transition-state theory on RPBE//r2SCAN+rVV10 predicts that the etch step (*O)SnF3 + H2O(g) → *OH + SnF3(OH)(g) (H2O breaking the last Sn-O back bond; once the site has reacted with 2 HF; Sn in place of the reacting Si atom; the site also has a dative bond to *OH) on low-cristobalite SiO2(101) carrying 4.9 single silanol (≡Si–OH) sites per nm² (1.63 nm² cell) (remark: r2SCAN+rVV10 missed its lab check on barriers; a higher saddle may lie on the way; other bonds change too; the products lie above the transition state; the saddle may be that of another motion; this method's largest rise lies between other states) has a log₁₀ of the barrier-crossing rate (s⁻¹ per free site) from the gas phase at 250 °C and 1 Torr of 3.2, a log₁₀ of the barrier-crossing rate (s⁻¹ per free site) from the gas phase at 600 °C and 1 Torr of 3.0, a log10 of the forward rate constant (s⁻¹) at 25 °C, starting from the adsorbed reactant of 6.1, a log10 of the forward rate constant (s⁻¹) at 250 °C, starting from the adsorbed reactant of 9.6 and a log10 of the forward rate constant (s⁻¹) at 600 °C, starting from the adsorbed reactant of 11.4.
transition-state theory on RPBE//r2SCAN+rVV10 gives the etch step H2O2(g) → H2O (near the surface, with no covalent bond to it) + O (on the site's neighbour Si and a further Si), with the surface's Si-Si parted (the first reaction of H2O2 near the Si-Si back bond of (*Si)2(*SiH)SiH; biaxially strained by -2%) on Si(100)-(2×1), with one H on each dimer atom (1.14 nm² cell) (remark: r2SCAN+rVV10 missed its lab check on barriers; another bond may react more easily) a log₁₀ of the barrier-crossing rate (s⁻¹ per free site) from the gas phase at 25 °C and 1 Torr of -14.0, a log₁₀ of the barrier-crossing rate (s⁻¹ per free site) from the gas phase at 250 °C and 1 Torr of -6.8 and a log₁₀ of the barrier-crossing rate (s⁻¹ per free site) from the gas phase at 600 °C and 1 Torr of -2.8.
transition-state theory on rev-vdW-DF2//r2SCAN+rVV10 gives the reaction PH3(g) + CH3* → PH2* + CH4(g) (exchange with a surface group; the molecule's H atom bonds to the surface group's C atom, and the rest of the molecule stays on the surface) at a surface Ga atom on otherwise clean GaSb(110) surface (a neighbouring Sb bears H, 1.58 nm² cell) (remark: not checked against measurements) a log10 r (r in s⁻¹ per free site), from the gas phase at 1 Torr and 400 °C of -2.5, a log10 r (r in s⁻¹ per free site), from the gas phase at 1 Torr and 550 °C of -1.7, a log10 r (r in s⁻¹ per free site), from the gas phase at 1 Torr and 700 °C of -1.1, a base-10 logarithm of the rate constant (s⁻¹) at 400 °C, with the adsorbed state as the initial state of 3.3, a base-10 logarithm of the rate constant (s⁻¹) at 550 °C, with the adsorbed state as the initial state of 4.9 and a base-10 logarithm of the rate constant (s⁻¹) at 700 °C, with the adsorbed state as the initial state of 5.9.
transition-state theory on RPBE//r2SCAN+rVV10 gives the etch step (*Ge)GeHCl2 + H2O(g) → *GeH + GeHCl2(OH)(g) (H2O breaking the last Ge-Ge back bond) on H-terminated Ge(111) (one H per surface Ge atom) (1.25 nm² cell) (remark: r2SCAN+rVV10 missed its lab check on barriers) a log₁₀ of the barrier-crossing rate (s⁻¹ per free site) from the gas phase at 25 °C and 1 Torr of -27.2, a log₁₀ of the barrier-crossing rate (s⁻¹ per free site) from the gas phase at 250 °C and 1 Torr of -14.7 and a log₁₀ of the barrier-crossing rate (s⁻¹ per free site) from the gas phase at 600 °C and 1 Torr of -7.9.
transition-state theory on r2SCAN+rVV10 predicts that the etch step (*N)2Si(OH)2 + H2O(g) → (*N)Si(OH)3 + *NH (H2O breaking the Si-N back bond, with a neighbouring group of the surface as the proton's relay; once the site has reacted with 1 H2O) on amorphous Si3N4 with 4.3 NH2 and 4.3 NH per nm² (at the Si that starts bonded to O at 1.65, O at 1.66, N at 1.74 and N at 1.74 Å, whose 1.74 Å bond breaks, 1.16 nm² cell) (remark: this method missed its lab check on barriers; its edge-sharing tetrahedra may be unusually reactive; one patch of a glass that a learned potential made; one site of one small amorphous model; the surface is metastable, as it has a lower form) has a log₁₀ of the barrier-crossing rate (s⁻¹ per free site) from the gas phase at 250 °C and 1 Torr of -3.2, a log₁₀ of the barrier-crossing rate (s⁻¹ per free site) from the gas phase at 600 °C and 1 Torr of -0.7, a log10 of the forward rate constant (s⁻¹) at 25 °C, starting from the adsorbed reactant of -8.9, a log10 of the forward rate constant (s⁻¹) at 250 °C, starting from the adsorbed reactant of 0.8 and a log10 of the forward rate constant (s⁻¹) at 600 °C, starting from the adsorbed reactant of 6.0.
transition-state theory on HSE06-D3(BJ)//r2SCAN+rVV10 gives the etch step F2(g) → F (on a further Ge) + F (on a further Si), with the surface's Ge-Si parted (the first reaction of F2 near the Si-Ge back bond of (*Ge)SiF3; once the site has reacted with 2 F2) on Si0.5Ge0.5(100)-(2×1), with one F on each dimer atom (near the site: one Ge atom starts bonded to Si at 2.36, Ge at 2.43, Ge at 2.44, Ge at 2.45 Å, 1.22 nm² cell) (remark: r2SCAN+rVV10 missed its lab check on barriers; another bond may react more easily; one random arrangement of the alloy; the saddle may be that of another motion) a log10 r (r in s⁻¹ per free site) from the gas phase at 1 Torr, 25 °C of 1.5, a log10 r (r in s⁻¹ per free site) from the gas phase at 1 Torr, 250 °C of 2.3 and a log10 r (r in s⁻¹ per free site) from the gas phase at 1 Torr, 600 °C of 2.9.
transition-state theory on rev-vdW-DF2//r2SCAN+rVV10 predicts that the reaction O-H* + ZnMe2 → O-ZnMe* + CH4 (first ligand exchange) on α-Al2O3(0001) hydroxylated to 15.3 bridging OH/nm² (1.37 nm² cell) (remark: r2SCAN+rVV10 missed its lab check on barriers) has a log10 of the barrier-crossing rate in s⁻¹ per vacant site from the gas phase at 100 °C and 1 Torr of -0.9, a log10 of the barrier-crossing rate in s⁻¹ per vacant site from the gas phase at 200 °C and 1 Torr of -0.4, a log10 of the barrier-crossing rate in s⁻¹ per vacant site from the gas phase at 300 °C and 1 Torr of 0.0, a log10 of the barrier-crossing rate in s⁻¹ per vacant site from the gas phase at 400 °C and 1 Torr of 0.2, a log_10 k(100 °C) for barrier crossing by the adsorbed reactant (k in s⁻¹) of 4.2 and a log_10 k(200 °C) for barrier crossing by the adsorbed reactant (k in s⁻¹) of 6.1.